| Compound | Symmetry | Case | Method | Remark | Result |
|---|---|---|---|---|---|
| AlSb | F-43m, #216 | Sr on the Al site | HSE06 | not converged with the cell's size; spin-orbit coupling matters here, and is left out; a charge may not be stable; not checked against measurements | charge-state transition level (0/+1) referenced to the VBM 0.05 eV; charge-state transition level (0/+1) under the CBM 1.71 eV |
| wurtzite ZnO | P63mc | Ag on Zn's site next to a vacancy of O, in its lowest form at each charge | DD-r²SCAN | not checked against measurements | charge-state transition level (-1/+1) referenced to the VBM 2.03 eV; shift per unit pressure of the (+1/-1) defect level measured from the valence band edge, E_T − E_V -48 meV/GPa; pressure dependence of the (+1/-1) level depth below E_C, d(E_C − E_T)/dP 63 meV/GPa |
| Si-I | - | Zn-O pair (Zn_Si–O_i), net magnetization 0 μB (q = 0), 1 μB (q = -1), metastable geometry for q = 0 | DD-r²SCAN | - | charge-state transition level (-1/0) referenced to the VBM 0.63 eV; charge-state transition level (-1/0) under the CBM 0.51 eV |
| HfZrO4 | P-1 | interstitial Pt, an ordered alloy | r²SCAN with HSE06 band edges | a lower state may be missing; spin-orbit coupling matters here, and is left out; less sure for a partly filled d or f shell; an unsure finite-size correction; the host's gap may be too narrow | charge-state transition level (+2/+4) referenced to the VBM 0.84 eV; charge-state transition level (+2/+4) under the CBM 4.54 eV |
| diamond-cubic Ge | - | C-C pair (C_Ge–C_Ge), net spin moment: 0 μB for charge 0, 1 μB for charge -1 | HISS | the pair isn't bound at some charges; this method missed its lab check | charge-state transition level (-1/0) referenced to the VBM 0.43 eV; charge-state transition level (-1/0) under the CBM 0.64 eV |
| zinc blende InP | F-43m, #216 | In self-interstitial, net spin moment: 0 μB for charge +3, 1 μB for charge +2 | r²SCAN | this method missed its lab check | charge-state transition level (+2/+3) referenced to the VBM 0.36 eV; charge-state transition level (+2/+3) under the CBM 0.67 eV |
| ordered AlSb0.5As0.5 | P-4m2, #115 | Te on the Sb site, alloy with ordered site occupancies | r²SCAN+rVV10 with HSE06 band edges + a hydrogenic model with r²SCAN's band mass | spin-orbit coupling matters here, and is left out; this method missed its lab check | charge-state transition level (0/+1) referenced to the VBM 1.31 eV; charge-state transition level (0/+1) under the CBM 0.02 eV |
| an extra Co atom in amorphous SiO2 with one OH group to six Si | - | mean over cells' lowest sites | DD-PBE0 on r²SCAN geometries | not checked against measurements; the glass is a bond-switching model; an electronic state is unsure | charge-state transition level (-1/0) referenced to the VBM 8.60 eV |
| Mn on Mo's site beside an adatom of H in free-standing monolayer 2H-MoSe2 | - | - | rev-vdW-DF2 | the same atoms are lower as another defect; its spin or shape changed in this method; such values missed their lab check | charge-state transition level (0/+1) referenced to the VBM 0.36 eV; charge-state transition level (0/+1) under the CBM 1.14 eV; (+1/0) charge transition level relative to the vacuum level -5.18 eV |
| Si2CN4 | Aea2, #41 | Na on the Si site | DD-RSH-CAM | - | charge-state transition level (-3/-2) referenced to the VBM 3.62 eV; charge-state transition level (-3/-2) under the CBM 3.84 eV |
| sinoite (Si2N2O) | - | Al-F pair (Al_Si–F_O), ground-state structure at each charge state q | HSE06 | the pair may not be bound; not checked against measurements | charge-state transition level (-2/0) referenced to the VBM 4.86 eV; shift per unit pressure of the (0/-2) defect level measured from the valence band edge, E_T − E_V 2 meV/GPa; pressure dependence of the (0/-2) level depth below E_C, d(E_C − E_T)/dP 56 meV/GPa |
| rhombohedral MoS2 | - | Br on the S site, Wyckoff 3a site, 3-fold coordinated by Mo, mean neighbour distance 2.40 Å | DD-RSH-CAM | a charge may not be stable; this method missed its lab check | charge-state transition level (-1/0) referenced to the VBM 1.22 eV; charge-state transition level (-1/0) under the CBM 0.10 eV |
| ferroelectric LiNbO3 | R3c | Er on Nb's site | DD-RSH-CAM | 4f levels left out | charge-state transition level (-2/0) referenced to the VBM 2.39 eV; charge-state transition level (-2/0) under the CBM 3.80 eV |
| adsorbed nickel atom on freestanding single-layer arsenene (β phase) | - | - | HSE06 | depends on the cell's size; such values missed their lab check | charge-state transition level (0/+1) referenced to the VBM 0.61 eV; charge-state transition level (0/+1) under the CBM 1.66 eV; (+1/0) charge transition level relative to the vacuum level -5.25 eV |
| zinc blende AlAs | F-43m, #216 | Te-vacancy pair (Te_As–V_Al), ground-state structure at each charge state q | DD-r²SCAN | not checked against measurements | charge-state transition level (-2/-1) referenced to the VBM 1.20 eV; shift per unit pressure of the (-1/-2) defect level measured from the valence band edge, E_T − E_V -7 meV/GPa; pressure dependence of the (-1/-2) level depth below E_C, d(E_C − E_T)/dP -11 meV/GPa |
| ordered Mg0.5Zn0.5O | Pmc2_1, #26 | Ir on the Mg site, alloy with ordered site occupancies | HSE06 | spin-orbit coupling matters here, and is left out; less sure for a partly filled d or f shell; the host's gap may be too narrow | charge-state transition level (+2/+3) referenced to the VBM 1.14 eV; charge-state transition level (+2/+3) under the CBM 2.72 eV; charge-state transition level (+1/+2) referenced to the VBM 1.71 eV; charge-state transition level (+1/+2) under the CBM 2.16 eV; charge-state transition level (0/+1) referenced to the VBM 2.68 eV; charge-state transition level (0/+1) under the CBM 1.19 eV |
| Si substitutional at the Se site of freestanding single-layer 1T-ZrSe2 | - | - | dielectric-dependent range-separated hybrid r²SCAN | depends on the cell's size; such values missed their lab check | charge-state transition level (-2/0) referenced to the VBM 1.30 eV; charge-state transition level (-2/0) under the CBM 0.52 eV; (0/-2) charge transition level relative to the vacuum level -5.20 eV |
| B-Ta2O5 | C2/c | N on O's site, on the 8f site with 2 Ta neighbours at a mean 1.92 Å | HSE06 | an unsure finite-size correction; the host's gap is unsure; not checked against measurements | charge-state transition level (+4/+5) referenced to the VBM 2.12 eV; charge-state transition level (+4/+5) under the CBM 2.63 eV |
| ZrSiO4 | I4_1/amd, #141 | Y on the Zr site, net spin moment: 1 μB for charge 0, 0 μB for charge -1 | DD-r²SCAN | - | charge-state transition level (-1/0) referenced to the VBM 0.90 eV; charge-state transition level (-1/0) under the CBM 6.78 eV |
| wurtzite GaN | - | O-H pair (O_N–H_i), net magnetization 1 μB (q = +1), 0 μB (q = 0), metastable geometry for q = 0 | r²SCAN | one charge is never the lowest (negative U); the pair isn't bound at some charges; one charge would lose its carrier to a band; this method missed its lab check | charge-state transition level (0/+1) referenced to the VBM 2.43 eV; charge-state transition level (0/+1) under the CBM -0.07 eV |
| ordered Ga0.75Al0.25P | P-43m, #215 | Re on the Ga site, alloy with ordered site occupancies | DD-RSH-CAM | spin-orbit coupling matters here, and is left out; less sure for a partly filled d or f shell; a charge may not be stable | charge-state transition level (+1/+2) referenced to the VBM 0.14 eV; charge-state transition level (+1/+2) under the CBM 2.23 eV |
| potassium adatom on a single layer of GaSe in vacuum, with no substrate | - | - | r²SCAN+rVV10 + spin-orbit coupling | depends on the cell's size; such values missed their lab check | charge-state transition level (-1/0) referenced to the VBM 2.25 eV; charge-state transition level (-1/0) under the CBM 0.32 eV; (0/-1) charge transition level relative to the vacuum level -3.81 eV |
| monoclinic HfO2 | - | Sr-vacancy pair (Sr_Hf–V_O), O site with Hf coordination number 3 and average bond distance 2.08 Å, supercell moment 1 μB for charge -1, 0 μB for charge -2 | HSE06 | - | charge-state transition level (-2/-1) referenced to the VBM 4.95 eV; charge-state transition level (-2/-1) under the CBM 0.77 eV |
| alpha-quartz SiO2 | P3221 | Mg on Si's site next to interstitial Li, in its lowest form at each charge | HSEsol | not checked against measurements | charge-state transition level (-1/0) referenced to the VBM 1.94 eV; shift per unit pressure of the (0/-1) defect level measured from the valence band edge, E_T − E_V 0 meV/GPa; pressure dependence of the (0/-1) level depth below E_C, d(E_C − E_T)/dP 104 meV/GPa |
| alpha-Al2O3 | R-3c, #167 | Mo in an interstitial position, net spin moment: 1 μB for charge +1, 0 μB for charge 0 | HISS | this method missed its lab check | charge-state transition level (0/+1) referenced to the VBM 6.84 eV; charge-state transition level (0/+1) under the CBM 2.61 eV |
| tellurobismuthite (Bi2Te3) | - | Sn on the Te site, 6c site, 3 Bi and 2 Te neighbors at an average distance of 3.36 Å | r²SCAN+rVV10 with HSE06 band edges | spin-orbit coupling matters here, and is left out; a charge may not be stable; this method missed its lab check | charge-state transition level (-1/0) referenced to the VBM 0.37 eV; charge-state transition level (-1/0) under the CBM 0.47 eV; charge-state transition level (-2/-1) referenced to the VBM 0.52 eV; charge-state transition level (-2/-1) under the CBM 0.33 eV |
| an adatom of Al on free-standing monolayer GeS (puckered) | - | - | r²SCAN+rVV10 | such values missed their lab check | charge-state transition level (+1/+2) referenced to the VBM -0.77 eV; charge-state transition level (+1/+2) under the CBM 2.75 eV; (+2/+1) charge transition level relative to the vacuum level -6.11 eV |
| bixbyite In2O3 | - | Sn-vacancy pair (Sn_In–V_In), In sites with 6 O ligands, mean bond length 2.18 Å, and 6 O ligands, mean bond length 2.19 Å, net spin moment 1 μB when the charge is -1 and 0 μB when it is -2, metastable geometry at charge -2 | r²SCAN | one charge is never the lowest (negative U); this method missed its lab check | charge-state transition level (-2/-1) referenced to the VBM 1.02 eV; charge-state transition level (-2/-1) under the CBM 0.65 eV |
| cubic Sc2O3 | Ia-3 | interstitial Ar | r²SCAN with HSE06 band edges | the carriers may be the host's own; a lower state may be missing; the host's gap may be too narrow; the carriers probably lie mostly on the host's atoms | charge-state transition level (-1/0) referenced to the VBM 5.03 eV; charge-state transition level (-1/0) under the CBM 0.67 eV |
| β-Si3N4 | - | Ti-vacancy pair (Ti_Si–V_N), 3-fold Si-coordinated N site, mean distance 1.73 Å, total magnetic moment 0 μB for q = +3 and 1 μB for q = +2, metastable configuration for q = +3 | HSE06 | one charge is never the lowest (negative U) | charge-state transition level (+2/+3) referenced to the VBM 0.36 eV; charge-state transition level (+2/+3) under the CBM 5.41 eV |
| Al7BN8 | Cm | Co on Al's site, an ordered alloy, on the 4b site with 4 N neighbours at a mean 1.90 Å | HSE06 | less sure for a partly filled d or f shell; the host's gap may be too narrow; this method missed its lab check | charge-state transition level (-2/-1) referenced to the VBM 4.71 eV; charge-state transition level (-2/-1) under the CBM 0.34 eV |
| Ni_ad on free-standing puckered single-layer GeSe | - | - | HSE06 | the defect holds the carrier little better than the perfect sheet does; an unsure charge correction; a charge is only barely stable; such values missed their lab check | charge-state transition level (-2/-1) referenced to the VBM 1.89 eV; charge-state transition level (-2/-1) under the CBM 0.02 eV; (-1/-2) charge transition level relative to the vacuum level -3.23 eV |